formula; space group; case; method; remark; result
Ba₂In₃La; #65; -; DFT (r2SCAN); -; "principal component of the electric field gradient at the lanthanum site -4.27 ×10²¹ V/m²; asymmetry parameter of the electric field gradient at La 0.60; modulus of the lanthanum nuclear quadrupole coupling e²Qq/h 21.3 MHz; maximum lanthanum nuclear quadrupole resonance (NQR) frequency 4.39 MHz"
GdH₄NO₁₂P₄; #15; 155Gd Mössbauer spectrum; DFT (r2SCAN); -; "Gd Mössbauer isomer shift with respect to a source in SmPd₃ 0.61 mm/s; electric quadrupole interaction parameter eQV_zz for gadolinium -2.08 mm/s; principal component of the electric field gradient at the gadolinium site -4.73 ×10²¹ V/m²; asymmetry parameter of the electric field gradient at Gd 0.96"
Fe₂Se₄V; #8; -; hybrid DFT (HSE06); -; computed E_gap 0.0 eV
GaIr₅Ti₄; #123; -; DFT (r2SCAN); -; "mean net atomic charge of Ti from Bader analysis 1.55 e; mean net atomic charge of Ir from Bader analysis -1.40 e; mean net atomic charge of Ga from Bader analysis 0.78 e"
Ba2SrAu3; P-3m1; -; DFT (r2SCAN); -; "nearest-neighbour bond length d(Ba–Au) 3.34 angstrom; nearest-neighbour bond length d(Sr–Au) 3.36 angstrom"
H₈MnN₄S₄Sb₂; #15; -; r2SCAN+rVV10; -; computed E_gap 1.0 eV
BiO₉P₃; #14; -; DFT (r2SCAN); -; "ratio of bulk modulus to shear modulus 2.39; v_l 4.72 km s⁻¹; shear wave velocity 2.44 km s⁻¹; mean sound velocity v_m 2.73 km s⁻¹; Debye temperature T_D 345 K; minimum lattice thermal conductivity 0.96 W m-1 K-1"
RbCrUO₆(OH)·H₂O; #14; -; DFT (r2SCAN); -; "elastic modulus c44 21.6 GPa; elastic modulus c55 10.4 GPa; elastic modulus c66 8.4 GPa; elastic modulus c15 2.5 GPa; elastic modulus c25 10.2 GPa; elastic modulus c35 -3.8 GPa"
K2DyTmSe4; P2/m; -; r2SCAN+rVV10; 4f levels left out; "hull distance 1 meV atom⁻¹; calculated density 5.38 g cm⁻³"
Mg2Pd4SnBi; R-3m; -; DFT (r2SCAN); -; "average Bader volume per Mg atom 5.8 Å³; average Bader volume per Pd atom 21.7 Å³; average Bader volume per Sn atom 18.5 Å³; average Bader volume per Bi atom 23.7 Å³"
NaO₆RbTa₂; #123; -; DFT (r2SCAN); -; enthalpy of formation -2.9 eV per atom
Sr2TeS; P63/mmc; -; r2SCAN+rVV10; -; "G 28.2 GPa; Young's modulus 69.8 GPa; Poisson ratio 0.24; calculated density 4.34 g cm⁻³; bulk modulus B 44.1 GPa; universal elastic anisotropy (A_U) 0.17"
Si₄Y₅; #62; -; DFT (r2SCAN); -; net magnetic moment μ 0.3 Bohr magnetons per atom
Ag₂BaSn₂; #12; -; DFT (r2SCAN); -; "nearest-neighbour bond length d(Ag–Sn) 2.81 angstrom; nearest-neighbour bond length d(Ba–Sn) 3.70 angstrom"
GeNi₃Rh₄; #139; -; DFT (r2SCAN); -; "magnetization 0.62 T; spin polarization at the Fermi level -71 %"
Be2B24C; C222; -; DFT (r2SCAN); -; valence-band separation E_v1 − E_v2 0.00 eV
O₁₂Rb₂RuTa₃; #166; -; DFT (r2SCAN); -; cohesive energy including spin-orbit coupling 5.95 eV per atom
At₄K₂Pd; #123; -; r2SCAN with spin–orbit coupling; -; "hole-band spin splitting 0.00 meV; k-linear spin-splitting coefficient of the valence band 0.00 eV Å; magnitude of the conduction-band spin splitting 0.00 meV; CB spin-splitting coefficient α 0.00 eV Å"
GeRu₅V₄; #123; -; DFT (r2SCAN); -; net magnetic moment μ 0.3 Bohr magnetons per atom
AgBrCl₂; #166; -; r2SCAN+rVV10; -; computed smallest valence-to-conduction band separation at the same k-point 0.74 eV
NaPaCl6; R-3; -; r2SCAN+rVV10; -; enthalpy of formation -2.2 eV per atom
BaCdGe; #194; -; DFT (r2SCAN); -; "mean net atomic charge of Ba from Bader analysis 1.29 e; mean net atomic charge of Cd from Bader analysis -0.13 e; mean net atomic charge of Ge from Bader analysis -1.16 e"
Ce₂O₂Se₂V; #12; -; DFT (r2SCAN); -; "VBM offset between the two spin channels 1.90 eV; absolute difference between majority- and minority-spin CBM energies 0.08 eV"
CuLa₂O₁₂Se₄; #14; -; r2SCAN+U; -; volume per atom 16 Å³ per atom
KEuMo2O8; P-1; -; DFT (r2SCAN); -; "mean net atomic charge of K from Bader analysis 0.89 e; mean net atomic charge of Eu from Bader analysis 2.21 e; mean net atomic charge of Mo from Bader analysis 2.74 e; mean net atomic charge of O from Bader analysis -1.07 e"
Ag₇In₂Mg₃; #139; -; DFT (r2SCAN); -; "unscreened Drude plasma energy 7.55 eV; minimum unscreened ħω_p over polarizations 7.02 eV; lowest plasmon energy 7.98 eV; Q_LSP (−ε′/ε″) at 633 nm 0.11; solar absorptivity of the opaque material 24 %; fraction of daylight transmitted by a 10-nm-thick film 22 %"
Rh₃Ti₄W; #123; -; DFT (r2SCAN); -; "reflectance trough wavelength 420 nm; R at the reflectance dip 47 %"
In₄Rh₅Y; #123; -; DFT (r2SCAN); -; "real part of the relative permittivity at 633 nm 0.54; ε_2 at 633 nm 16"
Sr2CaZn4Ga3; P-4m2; -; DFT (r2SCAN); -; "average Bader volume per Sr atom 20.3 Å³; average Bader volume per Ca atom 14.9 Å³; average Bader volume per Zn atom 23.0 Å³; average Bader volume per Ga atom 25.9 Å³"
Ce2SnAt2; R-3m; -; r2SCAN+rVV10; -; "tin 5p occupation number per atom 3.1; mean energy of the filled tin 5p states measured from the valence band edge -0.76 eV; astatine 6p occupation number per atom 5.2; mean energy of the filled astatine 6p states measured from the valence band edge -3.17 eV"
AlBaBiS₄; #11; -; hybrid DFT (HSE06); -; "computed smallest valence-to-conduction band separation at the same k-point 2.92 eV; computed energy gap including spin-orbit interaction 2.36 eV; computed E_g^dir (with SOC) 2.43 eV"
Ni₂RhSc₈; #12; -; DFT (r2SCAN); -; volume per atom 20 Å³ per atom